Computed values

Crystal & Functional & Remark & Segregation energy from the same defect in bulk TiN (negative if bound) [eV] \\
\hline
diffusion of the interstitial Al along the Σ5 (210)[001] symmetric tilt grain boundary in rock-salt TiN & RPBE & not checked against measurements & -6.69 \\